Crystal	Symmetry	System	Method	Result
Li2LaBiTe4	P2/m	on the lattice of Li2YBiTe4	r²SCAN	average distance from each atom to its closest neighbor 3.039 angstrom; average distance from the La site to its 6 nearest neighbors 3.192 angstrom
indium gallium zinc oxide	R3m	-3% biaxial strain in the (11-20) plane, other dimensions held	r²SCAN	average distance from each atom to its closest neighbor 1.940 angstrom; shortest center-to-vertex distance in the In coordination polyhedron 2.136 angstrom; longest center-to-vertex distance in the In coordination polyhedron 2.166 angstrom